According to HSE06 hybrid DFT, Ge on Si's site next to N on O's site in alpha-quartz SiO2 (P3221) (charge 0, spin 1/2, about C1 symmetry, nucleus: O with 2 Si at 1.60 to 1.61 Å, 2.66 Å from the atom with the most spin) has a ¹⁷O A$_{iso}$ of -3.36 MHz, an A$_{dip}$(¹⁷O) (A∥ = A$_{iso}$ + 2A_dip) of -1.34 MHz, a ¹⁷O quadrupolar coupling constant C$_Q$ of -5.28 MHz, a nuclear quadrupole coupling asymmetry η of 0.29, an integrated spin magnetization in the atom's Voronoi volume of 0.006 electrons and a l = 1 component of the spin population in the atom's PAW sphere of 0.005 electrons.

At the HSE06 hybrid DFT level, a near-interfacial Ge DB with three back bonds to Si in a stack of SiO$_2$ on strain-relaxed (001) Si$_{0.75}$Ge$_{0.25}$ (0.5 Å into the Si0.75Ge0.25 from interface 2, total charge 0, reaction: Ge• + H2 → Ge-H + H) (remark: one path at one site in one model; this method missed its lab check) shows a relative energy of the initial state (zero: separated neutral dangling bond and H$_2$ gas molecule) of 0.02 eV, a transition-state energy relative to the isolated neutral dangling bond and gas-phase H$_2$ of 1.42 eV and an E(separated products) − E(separated reactants) of 1.39 eV.